First-principles data

dissociation of adsorbed MoOCl₂ into MoOCl* and Cl* on Si-terminated t-MoSi₂(112) (tetragonal) was studied in rev-vdW-DF2, where its breaking Mo-Cl bond distance at the TS equals 3.20 Å, its magnitude of the imaginary vibrational wavenumber at the saddle point, slab kept rigid equals 54 cm⁻¹, its q_ads(TS), net Bader charge equals -1.79 e and its ZPE correction to Ea,fwd equals -0.01 eV.
A nearest-neighbor Si_{Hf}–Nᵢ pair in baddeleyite-type hafnium dioxide (defect charge +1, C1 point symmetry) was studied in PBEsol at r2SCAN's lattice, where its length of the shortest N–O bond at the defect center equals 1.409 Å and its average distance between the defect Si atom and 3 neighboring O atoms equals 1.648 Å.
incoming H atom adsorbed on Rh(111) with 15.9 Si per nm² already on the surface (surface cell area 1.57 nm²) was studied in r2SCAN+rVV10//rev-vdW-DF2 (remark: the same calculation in rev-vdW-DF2 missed its lab check on clean surfaces; the slab's lower magnetic state isn't used; the clean surface's cell may differ in width), where its coverage-induced change in adsorption energy from the clean surface (positive if weaker) equals 0.45 eV.
Within DFT-LDA, wurtzite-structure GaN with 16.7% of its cation sites occupied by In (zero pressure, one Ga₄₀In₈N₄₈ SQS, single-domain state) (remark: not checked against measurements) is found to have a piezoelectric modulus e33 of 0.90 C/m², a piezoelectric modulus e31 of -0.50 C/m², a piezoelectric modulus e15 of -0.35 C/m² and an effective piezoelectric stress coefficient e31,f of a clamped film of -0.75 C/m².
As in place of one Ti atom 4.0 Å below the Al-terminated Al3Ti(110) surface (As relaxes off the site) was studied in RPBE on rescaled rev-vdW-DF2 geometries (remark: the same calculation in rev-vdW-DF2 missed its lab check on pure metals), where its reaction energy of As-for-Ti substitution by AsH₃ gas, with 3/2 H₂(g) and solid Ti as by-products equals 1.41 eV.
Within r2SCAN on r2SCAN+rVV10 geometries, a C atom (in a molecule with no bond to the surface; bonded to 3 H and C) of intact adsorbed EtSH on amorphous SiO₂ bearing 4.1 OH groups per square nanometer (θ = 0.69 nm⁻²) (remark: one small patch, and a learned potential made the glass; the surface is metastable, as it has a lower form) is found to have an initial-state Bader charge of C (no core hole) of 0.06 e, a Bader charge on C in the core-hole state, including the charge of the hole of -1.09 e and a Bader electron gain ΔN of the adsorbate in response to core ionization (overestimates the transferred charge) of 0.07.
Within r2SCAN+rVV10, SrTiO₃ (perovskite, 8 f.u. cell, 5 Zr in place of Ti) (single stress-free SQS cell, P1) (remark: not checked against measurements) is found to have a max. O displacement from ideal site of 0.54 Å.
Within DFT-LDA, tetragonal (P42/nmc) Hf0.5Zr0.5O2 with Al on 12.5% of the cation sites, Ti on 6.25% of the cation sites and compensating vacancies on 3.12% of the O sites (stress-free, one quasi-random Hf13Zr13Al4Ti2O62 cell) (remark: not checked against measurements) is found to have a theoretical VBM–CBM gap (counting any defect levels) of 3.1 eV.
A nearest-neighbor B_{Ga}–V_{As} pair in gallium monoarsenide (charge +1, atom: As with 1 B at 2.05 Å and 3 Ga at 2.51 to 2.52 Å, 2.1 Å from the defect) was studied in PBEsol ΔSCF on r2SCAN geometries (remark: such values missed their lab check; one k-point can split like atoms by about 0.3 eV), where its As 3d XPS chemical shift relative to the defect-free host equals 0.47 eV.
A nearest-neighbor Si_{C}–V_{C} pair in 4H-carborundum (4H polytype, charge +1, spin 1/2, on the quasi-cubic site of C and the quasi-cubic site of C, about C1 symmetry, nucleus: C with 4 Si at 1.86 to 1.91 Å, 4.96 Å from the atom with the most spin) was studied in HSE, where its smallest-magnitude principal component of the carbon-13 HFC tensor equals 23.2 MHz, its principal ¹³C hyperfine coupling constant of intermediate magnitude equals 23.4 MHz, its principal ¹³C hyperfine coupling constant of largest magnitude equals 36.3 MHz and its core-polarization contribution to the ¹³C isotropic hyperfine coupling constant equals -4.30 MHz.
Within DFT-LDA, B1 ZnO (stress-free, space group Fm-3m, pseudocubic axes a ≤ b ≤ c) (remark: the same calculation in r2SCAN+rVV10 missed its lab check) is found to have a wavenumber of the soft transverse optical phonon polarised along a of 248 cm⁻¹, a frequency of the soft mode polarized along b of 248 cm⁻¹, a soft-mode wavenumber along c of 248 cm⁻¹, a soft-mode fraction of the ionic dielectric constant along a of 1, a soft-mode share of the b-axis lattice permittivity of 1 and a soft-mode fraction of the ionic dielectric constant along c of 1.
Within PBEsol ΔSCF on r2SCAN+rVV10 geometries, a surface Zn atom (bonded to 4 O; 2.6 Å below the adsorbate-free surface's top heavy atom) beside intact adsorbed HfCl4 on amorphous InGaZnO₄ bearing 6.9 OH groups per square nanometer (θ = 0.86 nm⁻²) (remark: its lab check passed, but had no case like this; one small patch, and a learned potential made the glass; the surface is metastable, as it has a lower form; its calibration, in a metal, may not carry over; a bond of the surface opens) is found to have an EB(Zn 2p3/2) (adsorbate-free surface E_vac = 0, calibrated to one experimental line) of 1025.65 eV.
The reaction N-H* + MoO2(acac)2 → N-MoO2(acac)* + Hacac (MoO2(acac)2 = bis(acetylacetonato)dioxomolybdenum) at a full inhibitor layer of acetic acid (bound by AcOH + NH2* → C2H3O2* + NH3; 4.3 per nm²), less one molecule per cell, on amorphous Si₃N₄ film surface with NH₂ and NH site densities of 4.3 and 4.3 nm⁻², respectively (1.16 nm² supercell) was studied in HSE06-D3(BJ)//r2SCAN+rVV10 (remark: not checked against measurements; its edge-sharing tetrahedra may be unusually reactive; one patch of a glass that a learned potential made; the slab has a lower form), where its saddle-point energy relative to the isolated reactants equals 0.46 eV, its inhibitor-induced shift in transition-state energy (inhibited minus uninhibited surface, each at its best site) equals 1.16 eV, its energy of the adsorbed products relative to the separated reactants equals -0.82 eV and its net reaction energy with reactants and products at infinite separation equals -0.26 eV.
the vapor-phase elimination of atomic O from PbOCl to give PbCl was studied in ωB97M-V//ωB97X-D3(BJ) (remark: not checked against measurements), where its D_0 equals 2.63 eV.
aluminum-doped ZrO₂ in the polar Pca2_1 phase, Al on 18.8% of cation sites with compensating V_O on 4.69% of O sites (σ = 0, single SQS configuration, Zr₂₆Al₆O₆₁) was studied in r2SCAN+rVV10 (remark: the polar phase is strongly distorted), where its average Bader charge of Al equals 2.59 e, its average Bader charge of Zr equals 2.68 e and its average Bader charge of O equals -1.40 e.
Within PBE0-D3(BJ)//ωB97X-D3(BJ), the electron-attachment-induced cleavage of vapor-phase IrFCl₂ into neutral IrFCl and the atomic chlorine anion (remark: not checked against measurements) is found to have a thermochemical threshold at 0 K of -0.89 eV.
An O atom (bonded to 1 In and 2 Ga; to 1 In and 3 Ga without the defect; 2.21 Å from the defect) at an O vacancy holding one H (charge +1; as H on metal; the missing O was bonded to 2 In and 1 Ga; nearest metals In at 2.0 Å, In at 2.4 Å, Ga at 2.4 Å, Ga at 3.2 Å and Zn at 3.5 Å) in amorphous multicomponent oxide with In, Ga and Zn cations in a mole ratio of 3:1:2 was studied in r²SCAN (remark: such values missed their lab check; a learned potential made the glass), where its oxygen-17 quadrupolar coupling C_Q equals 3.43 MHz and its EFG tensor asymmetry equals 0.83.
Within r2SCAN with HSE06 band edges, Ge_{Ca} in calcium difluoride (Fm-3m) (best-case growth conditions for incorporation, μ_Ge = 0 eV and μ_Ca = -5.87 eV with the elemental standard states as zero) (remark: not checked against measurements) is found to have a defect formation energy at the valence band maximum (q = +2) of -6.74 eV, a defect formation energy at the valence band maximum (q = +1) of -2.15 eV, a defect formation energy at the valence band maximum (q = 0) of 1.06 eV, a defect formation energy at the valence band maximum (q = -1) of 9.05 eV, a defect formation energy at the valence band maximum (q = -2) of 17.20 eV and a formation energy for EF in the middle of the band gap of 1.06 eV.
Within PBEsol + dilute-defect thermodynamics, Al3Ta (I4/mmm) (0.2 at.% excess Al, D022 structure) (remark: the same calculation in r2SCAN missed its lab check on diffusion in compounds) is found to have an effective diffusion activation energy, Al vacancy mechanism, c direction, 300 °C, including vacancy formation and migration of 3.29 eV, an effective activation energy for diffusion along c via the Al antisite-vacancy pair at 300 °C (formation + migration) of 5.70 eV, an effective activation energy for diffusion along c via the Ta antisite-vacancy pair at 300 °C (formation + migration) of 6.55 eV, a c-axis effective activation energy for diffusion mediated by Al interstitials at 300 °C, E_f + Em of 5.33 eV and a c-axis effective activation energy for diffusion mediated by Ta interstitials at 300 °C, E_f + Em of 8.83 eV.
Within ωB97X-D3(BJ), gaseous SiMe2(OEt)2⁺ (doublet, cation of: diethoxydimethylsilane) is found to have a length of the shortest bond between central Si and ligand C of 1.841 Å, a longest Si–C distance from the central atom to a ligand of 2.150 Å, a Si–O distance (center to ligand) of 1.593 Å, a C–Si–C angle of 100 °, a smallest carbon–silicon–oxygen angle of 100 ° and a largest carbon–silicon–oxygen bond angle of 120 °.
Within transition-state theory on r2SCAN+rVV10, the reaction Mo(PhEt)2 → Mo(PhEt)* + PhEt (Mo(PhEt)2 = bis(ethylbenzene)molybdenum) on amorphous Al2O3 with 7.2 OH per nm² (2.22 nm² cell, gas at 10 Pa) (remark: this method missed its lab check on sticking probabilities; a lower path may exist; one patch of a glass that a learned potential made; other bonds change too; the saddle may be that of another motion; the slab has a lower form; with estimated vibrations) is found to have a log₁₀ of the Arrhenius prefactor for the surface reaction starting from the adsorbed state, in s⁻¹, at 250 °C of 12.0 and a log10 of the forward rate constant from the adsorbed state (s⁻¹) at 250 °C of -8.7.
The reaction O-H* + Ru(EtCp)2 → O-Ru(EtCp)* + EtCpH (Ru(EtCp)2 = bis(ethylcyclopentadienyl)ruthenium) at a full inhibitor layer of (dimethylamino)trimethylsilane (bound by SiMe3(NMe2) + H* → SiC3H9* + C2H7N; 3.4 per nm²), less one molecule per cell, on Si(100)-(2×1), with one OH and one H on each dimer, and every OH on the same side of the row (1.18 nm² cell) was studied in rev-vdW-DF2//r2SCAN+rVV10 (remark: not checked against measurements; the separated products may be too high), where its net reaction energy with reactants and products at infinite separation equals 2.01 eV.
An O atom (neighbours Ga at 1.84 Å (which has 4 O), Zn at 1.84 Å (3 O), Zn at 1.90 Å (4 O); 3.41 Å from the defect) at an O vacancy holding one H (charge +1; as H on metal; the missing O was bonded to 4 Zn; nearest metals Zn at 1.7 Å, Zn at 2.1 Å, Zn at 2.8 Å, Zn at 3.2 Å and Zn at 3.6 Å) in amorphous oxide of Ga and Zn in the atomic ratio 1:5 was studied in r²SCAN (remark: not checked against measurements; a learned potential made the glass; includes a lasting rearrangement of the glass; without the cell's charged background, about 0.2 eV higher per unit of positive charge; with the core hole its sign may differ), where its initial-state O 1s core-level binding energy shift relative to the O average in the defect-free film equals 0.42 eV and its O 1s binding energy shift without final-state effects, relative to the same atom in the absence of the defect equals 0.53 eV.
Within r2SCAN+rVV10, an unsupported (011) nanosheet comprising 8 cationic layers of orthorhombic Pca21-Hf₀.₅Zr₀.₅O₂ (polar axis c, Hf and Zr in alternate planes, at +1.5% biaxial strain, with 1 × (OH⁻ added on the positive face and H⁺ added on the negative face) per 39 Å² cell) (remark: not checked against measurements) is found to have a bond length averaged over cation layer 1 counting inward from the face toward which the polarization points of 2.090 Å, a bond length averaged over cation layer 2 counting inward from the face toward which the polarization points of 2.148 Å, a bond length averaged over cation layer 3 counting inward from the face toward which the polarization points of 2.149 Å, a bond length averaged over cation layer 4 counting inward from the face toward which the polarization points of 2.149 Å, a bond length averaged over cation layer 5 counting inward from the face toward which the polarization points of 2.146 Å and a bond length averaged over cation layer 6 counting inward from the face toward which the polarization points of 2.144 Å.